Computed values

Formula & Space group & Case & Method & Remark & Result & observed \\
\hline
Sc2Se3 & R-3m & sheet, 2 layers & rVV10 & - & calculated band gap 1.34 eV & bulk Sc2Se3 (Fddd): band gap = 2.13 eV \\
V4W5 & C2/m & (001) surface plane, 19.5 Å film & HSE12s & - & density of states within about 0.2 eV of the Fermi energy 0.610 states/eV per atom & - \\
Zr2In3 & P4/m & - & DFT (PBEsol) & - & E_form -0.38 eV atom⁻¹ & - \\
hexagonal MoP & - & - & DFT (r2SCAN) & - & a 3.235 angstrom; lattice constant c 3.181 angstrom & a = 3.23, c = 3.207 Å (WC type, hexagonal) \\
HgP2 & P43212 & (001) surface plane, 14.7 Å film & DFT (r2SCAN) & - & calculated direct band gap 1.619 eV & - \\
Rb2Ag4S3 & C2/m & Br substituting for S (site 3 of 3), 1 in 12 & SG4 & doubtful: it includes the strain energy of another functional's geometry & energy of substitution -0.05 eV & - \\
Ni3CuAl2 & Cmmm & (100) surface plane, 3.5 Å film & DFT (r2SCAN) & - & density of states within about 0.2 eV of the Fermi energy 0.704 states/eV per atom & - \\
SrPb2F6 & Immm & (001) surface plane, 6.2 Å film & DFT (PBEsol) & - & ionisation energy 6.15 eV & - \\
TiNbWAl & P4mm & (110) surface plane, 4.6 Å film & DFT (PBEsol) & - & work function φ 4.71 eV & - \\
Y3PtIn3Sn2 & P-62m & (10-10) surface plane, 19.5 Å film & hybrid DFT (HSE06) & - & work function φ 3.44 eV & - \\
PbRuTeO6 & P312 & neutral Li interstitial, 27-atom cell & DFT (PBEsol) & - & net μ_spin per cell 5 μB; maximum atom-resolved spin moment 1.022 μB & - \\
Ti5Te4 & I4/m & (101) surface, 10.3 Å film & hybrid DFT (HSE06) & - & density of states within about 0.2 eV of the Fermi energy 0.468 states/eV per atom & - \\